First-principles data

Within r2SCAN, Al6 O13 Si1 Tl4 [I-4c2, No. 120] is found to have a theoretical electronic band gap of 4.41 eV.

Within HSE06, Gd3 O12 Sb5 [I-43m, No. 217] is found to have a theoretical electronic band gap of 4.24 eV.

Cd1 Na1 Rb1 Te2 [Cmc2<sub>1</sub>, No. 36] was studied in HSE06, where its theoretical electronic band gap equals 2.11 eV.

Within DD-r2SCANH with spin-orbit coupling, Si6Se [Cmcm] is found to have a theoretical electronic band gap of 0.66 eV.